Simulation summary

Task: estimate the r2SCAN result for ZnCu2SiO4 [C2/m].
Answer: calculated Eg (direct) 1.872 eV

Q: What does r²SCAN+D3(BJ) give for C4H20Al4Cl2P2O6 [P-1]?
A: The calculated Eg (direct) is 2.566 eV.

Q: What does HSEsol give for Al2MgO4 [R3m]?
A: The calculated Eg (direct) is 6.745 eV.

Q: What does GW (G0W0 from HSE06) give for ScNaTe2 [R-3m]?
A: The calculated Eg (direct) is 2.792 eV.